Relaxed structures from a DFT study of these cases, among others:
- the reaction Zr(NMe2)3* + F* + HNMe2(g) → Zr(NMe2)4* + HF(g) at a top Zr atom (originally bonded to 6 F) on β-ZrF4(-111)
- the reaction Zr(NMe2)4* → Zr vacancy + Zr(NMe2)4(g) at a top Zr atom (originally bonded to 6 F) on β-ZrF4(-111)
- the reaction Zr* + 4 F* → Zr vacancy + ZrF4(g) at a top Zr atom (originally bonded to 6 F) on β-ZrF4(-111)
- the reaction Zr* + 4 F* + 4 HNMe2(g) → Zr vacancy + Zr(NMe2)4(g) + 4 HF(g) at a top Zr atom (originally bonded to 6 F) on β-ZrF4(-111)
- the etch reaction ZrF4(s) + 4 HNMe2(g) → Zr(NMe2)4(g) + 4 HF(g) of bulk ZrF4 (C2/c)
- the reaction Zr(NMe2)3* + F* + Ga(NMe2)3(g) → Zr(NMe2)4* + GaF(NMe2)2(g) at a top Zr atom (originally bonded to 6 F) on β-ZrF4(-111)
- the reaction Zr* + 4 F* + 4 Ga(NMe2)3(g) → Zr vacancy + Zr(NMe2)4(g) + 4 GaF(NMe2)2(g) at a top Zr atom (originally bonded to 6 F) on β-ZrF4(-111)
- a top Zr atom (originally bonded to 6 F) carrying 3 NMe2 (the surface has 3 F fewer) on β-ZrF4(-111)

They can include metastable forms and reference structures, such as a clean host or a free molecule. Learned potentials proposed many of the starting structures, and made any amorphous part.

A slab (C8F104H24N4Zr27), relaxed in r2SCAN+rVV10 with the first 40 atoms held:
167
Lattice="12.5928 0 0 -5.6259 14.2797 0 0 0 30" pbc="T T F"
F 6.562 5.092 6
F 6.148 13.282 6.018
F -0.37 8.184 6.238
F 1.135 10.67 6.421
F 6.27 8.835 6.526
F -0.159 4.394 6.559
F 0.443 13.901 6.705
F 3.51 0.959 6.776
F 0.489 1.557 6.794
F 4.364 11.042 6.801
F -3.847 11.376 6.829
F 8.179 2.036 6.931
F 2.119 6.652 6.933
F -2.265 6.295 7.135
F 5.268 2.695 7.272
Zr 12.093 0.12 7.498
Zr 0.02 9.569 7.461
F -1.667 10.677 7.642
F 10.385 1.208 7.726
Zr 5.885 4.556 7.659
F 4.163 5.598 7.713
Zr 5.387 9.849 7.846
Zr 4.942 0.502 7.925
Zr -1.109 5.087 8.024
F 9.955 3.728 8.215
F 3.912 8.376 8.154
F -2.123 13.208 8.306
F -4.617 13.315 8.34
F 6.993 10.913 8.529
F 7.528 3.866 8.616
F 1.436 8.527 8.563
Zr -3.421 11.593 8.655
F 5.202 13.104 8.728
Zr 8.681 2.07 8.759
F 0.542 6.084 8.799
Zr 2.582 6.747 8.757
F -1.248 8.412 8.835
F 6.688 1.378 8.873
F 6.454 6.139 8.859
F 0.396 10.797 9.154
F 8.789 0.061 9.389
F 6.228 8.562 9.354
F -3.429 9.617 9.363
F 0.075 13.383 9.386
F -0.005 1.077 9.459
F -0.339 3.712 9.522
F 4.397 10.827 9.532
F 3.936 1.621 9.586
F 5.03 4.019 9.594
F 2.693 4.793 9.81
F -1.974 6.084 9.772
F 4.311 6.809 10.069
F 8.278 7.293 10.122
F 10.394 2.029 10.176
F -1.765 11.581 10.172
F 2.143 12.113 10.177
Zr 4.062 12.687 10.339
Zr -2.45 8.029 10.393
F -4.331 12.085 10.608
F 8.074 2.603 10.728
F 1.864 7.378 10.734
Zr 6.22 7.057 10.752
Zr 0.147 11.941 10.813
Zr 3.748 3.19 10.925
Zr -0.375 2.317 11.023
F 1.681 2.763 11.057
F -0.519 7.795 11.147
F 5.931 13.008 11.098
F 6.949 5.135 11.301
F 0.64 9.968 11.442
F 5.695 2.795 11.599
F 5.592 8.968 11.584
F -2.446 9.506 11.733
F -0.252 13.86 11.749
F 3.572 14.006 11.823
F 9.527 4.286 11.94
F 0.427 0.649 11.955
F 4.073 11.382 11.969
F -0.523 4.099 12.115
F -2.668 6.894 12.14
F 3.067 9.089 12.204
F 3.651 1.595 12.319
F -3.078 13.58 12.259
F 3.773 4.482 12.428
F 5.051 6.58 12.419
F 7.419 7.485 12.392
Zr 7.516 3.484 12.519
Zr 1.039 8.202 12.458
F 1.444 12.025 12.514
Zr 7.497 12.861 12.513
F 10.9 1.887 12.595
F -1.077 11.69 12.553
F 7.546 1.367 12.958
F -3.83 11.256 13.067
F 6.259 11.266 13.104
F -0.199 6.466 13.223
F 2.29 6.816 13.173
Zr 4.764 9.772 13.217
Zr -1.877 5.305 13.296
Zr -1.457 14.063 13.406
F -0.766 8.927 13.488
F 5.47 13.789 13.508
Zr 9.511 0.757 13.712
F 8.26 5.319 13.698
F 6.118 3.912 13.781
F 8.971 2.876 13.918
F 9.052 8.866 13.911
Zr -2.149 10.423 13.945
F 1.541 9.614 13.99
F 6.467 8.99 14.206
Zr 3.963 5.948 14.305
F 4.184 8.165 14.28
F 0.278 13.365 14.338
F 2.811 13.385 14.347
F -4.719 13.456 14.264
Zr 7.871 7.302 14.444
H 1.692 2.542 14.546
F 2.466 4.596 14.489
F 3.619 10.912 14.485
F -2.234 12.563 14.519
Zr 1.586 11.674 14.58
F -1.465 4.192 14.748
F 6.058 6.386 14.704
F 9.932 6.649 14.69
F 4.101 1.013 14.825
F -0.295 10.974 14.907
H 0.069 1.992 15.028
C 1.103 2.153 15.377
F 9.912 0.999 15.531
H 1.498 1.164 15.643
H 4.301 3.025 15.561
F 2.721 6.836 15.641
F -2.611 10.247 15.758
H -0.776 7.948 16.003
H 5.867 3.617 16.146
H 0.992 8.12 16.086
N 4.268 5.02 16.246
C 4.784 3.651 16.308
F 7.886 7.605 16.299
F 1.839 11.805 16.436
N 1.134 3.047 16.518
C 0.122 7.7 16.589
Zr 1.874 4.975 16.677
N 0.252 6.27 16.763
H -1.843 6.028 16.944
H 6.05 5.842 17.074
C 4.966 5.857 17.23
H 4.624 6.892 17.175
H -0.685 2.292 17.299
H 4.583 3.217 17.294
H -0.891 4.672 17.541
C -0.915 5.759 17.465
C 0.363 2.446 17.597
H 0.007 8.219 17.554
H 0.767 1.46 17.867
H 4.761 5.493 18.24
H 0.378 3.073 18.489
H -0.983 6.173 18.483
N 2.228 4.961 18.708
H 2.908 2.975 18.781
H 1.546 6.917 19.055
C 2.838 3.858 19.419
C 2.035 6.098 19.585
H 3.85 4.099 19.783
H 2.992 6.474 19.983
H 2.244 3.582 20.303
H 1.413 5.833 20.453

A slab (C8F104H24N4Zr27), relaxed in r2SCAN+rVV10 with the first 40 atoms held:
167
Lattice="12.5928 0 0 -5.6259 14.2797 0 0 0 30" pbc="T T F"
F 6.562 5.092 6
F 6.148 13.282 6.018
F -0.37 8.184 6.238
F 1.135 10.67 6.421
F 6.27 8.835 6.526
F -0.159 4.394 6.559
F 0.443 13.901 6.705
F 3.51 0.959 6.776
F 0.489 1.557 6.794
F 4.364 11.042 6.801
F -3.847 11.376 6.829
F 8.179 2.036 6.931
F 2.119 6.652 6.933
F -2.265 6.295 7.135
F 5.268 2.695 7.272
Zr 12.093 0.12 7.498
Zr 0.02 9.569 7.461
F -1.667 10.677 7.642
F 10.385 1.208 7.726
Zr 5.885 4.556 7.659
F 4.163 5.598 7.713
Zr 5.387 9.849 7.846
Zr 4.942 0.502 7.925
Zr -1.109 5.087 8.024
F 9.955 3.728 8.215
F 3.912 8.376 8.154
F -2.123 13.208 8.306
F -4.617 13.315 8.34
F 6.993 10.913 8.529
F 7.528 3.866 8.616
F 1.436 8.527 8.563
Zr -3.421 11.593 8.655
F 5.202 13.104 8.728
Zr 8.681 2.07 8.759
F 0.542 6.084 8.799
Zr 2.582 6.747 8.757
F -1.248 8.412 8.835
F 6.688 1.378 8.873
F 6.454 6.139 8.859
F 0.396 10.797 9.154
F 8.79 0.061 9.39
F 6.228 8.562 9.353
F -3.429 9.616 9.363
F 0.074 13.384 9.388
F -0.002 1.077 9.459
F -0.338 3.712 9.521
F 4.395 10.826 9.531
F 3.938 1.622 9.586
F 5.031 4.02 9.594
F 2.694 4.793 9.811
F -1.974 6.083 9.773
F 4.312 6.809 10.07
F 8.277 7.29 10.121
F 10.396 2.028 10.175
F -1.765 11.579 10.171
F 2.143 12.113 10.178
Zr 4.062 12.685 10.338
Zr -2.451 8.028 10.393
F -4.329 12.086 10.61
F 8.076 2.602 10.726
F 1.863 7.381 10.731
Zr 6.219 7.058 10.753
Zr 0.146 11.94 10.813
Zr 3.75 3.191 10.926
Zr -0.373 2.316 11.021
F 1.682 2.765 11.058
F -0.52 7.796 11.147
F 5.932 13.003 11.096
F 6.941 5.136 11.307
F 0.643 9.968 11.441
F 5.697 2.792 11.597
F 5.598 8.975 11.582
F -2.451 9.503 11.734
F -0.255 13.859 11.751
F 3.575 14.004 11.823
F 9.529 4.284 11.941
F 0.428 0.647 11.954
F 4.074 11.381 11.97
F -0.52 4.1 12.114
F -2.668 6.892 12.14
F 3.072 9.085 12.205
F 3.651 1.598 12.319
F -3.079 13.582 12.266
F 3.786 4.488 12.425
F 5.048 6.597 12.422
F 7.422 7.485 12.391
Zr 7.517 3.481 12.52
Zr 1.037 8.203 12.457
F 1.444 12.025 12.515
Zr 7.496 12.861 12.516
F 10.902 1.887 12.593
F -1.078 11.686 12.552
F 7.551 1.362 12.955
F -3.83 11.256 13.069
F 6.259 11.263 13.108
F -0.197 6.466 13.223
F 2.291 6.814 13.162
Zr 4.765 9.77 13.217
Zr -1.874 5.303 13.294
Zr -1.455 14.068 13.41
F -0.767 8.927 13.487
F 5.475 13.786 13.501
Zr 9.515 0.755 13.71
F 8.256 5.315 13.696
F 6.126 3.887 13.791
F 8.974 2.87 13.918
F 9.052 8.864 13.919
Zr -2.15 10.423 13.947
F 1.541 9.612 13.989
F 6.464 8.982 14.206
Zr 3.954 5.959 14.307
F 4.178 8.17 14.294
F 0.28 13.366 14.338
F 2.814 13.385 14.35
F -4.722 13.45 14.269
Zr 7.869 7.296 14.443
H 1.671 2.561 14.512
F 2.47 4.594 14.481
F 3.619 10.912 14.483
F -2.231 12.567 14.52
Zr 1.588 11.674 14.58
F -1.466 4.185 14.743
F 6.055 6.376 14.701
F 9.929 6.643 14.688
F 4.112 1.024 14.824
F -0.295 10.973 14.906
H 0.064 1.981 15.011
C 1.099 2.156 15.348
F 9.933 0.995 15.525
H 1.512 1.172 15.601
H 4.311 3.044 15.582
F 2.686 6.838 15.629
F -2.611 10.254 15.761
H -0.819 7.934 16.011
H 0.949 8.112 16.084
H 5.868 3.66 16.168
C 4.784 3.681 16.326
N 4.252 5.043 16.253
F 7.882 7.593 16.299
F 1.838 11.803 16.437
N 1.129 3.041 16.495
C 0.084 7.684 16.59
Zr 1.856 4.974 16.665
N 0.221 6.253 16.75
H -1.872 6 16.943
H 6.02 5.884 17.091
C 4.935 5.895 17.235
H 4.588 6.929 17.163
H -0.682 2.265 17.274
H 4.584 3.252 17.314
H -0.908 4.642 17.52
C -0.939 5.729 17.455
C 0.365 2.425 17.571
H -0.027 8.195 17.56
H 0.778 1.438 17.83
H 4.719 5.544 18.247
H 0.377 3.044 18.468
H -1.002 6.133 18.477
N 2.195 4.96 18.699
H 2.911 2.985 18.77
H 1.48 6.903 19.047
C 2.812 3.862 19.412
C 1.972 6.088 19.58
H 3.812 4.12 19.798
H 2.917 6.474 19.995
H 2.206 3.568 20.283
H 1.34 5.809 20.436
